DFT results

Within transition-state theory on rev-vdW-DF2//r²SCAN+rVV10 (no better than guessing on published processes), the initial uptake of tetrakis(dimethylamido)hafnium after the inhibitor bis(dimethylamino)dimethylsilane (100 Pa; a layer with a one-molecule gap in each cell wherever it stays) on TiN(111), with a full layer of O in the places of the next N, and H on one O in three versus amorphous HfO2 with 6.7 OH per nm² (precursor at 10 Pa) (remark: this method missed its lab check on sticking probabilities; first steps on ideal surfaces, not a film's selectivity; one patch of a glass that a learned potential made; this approach missed its lab check on selectivity; uptake on HfO2 may be too high; uptake on oxidised TiN is rough) is found to have a base-10 logarithm of the oxidized-TiN-to-HfO2 uptake rate ratio at 150 °C of 0.0, a base-10 logarithm of the oxidized-TiN-to-HfO2 uptake rate ratio at 250 °C of 0.0 and a base-10 logarithm of the oxidized-TiN-to-HfO2 uptake rate ratio at 350 °C of 0.3.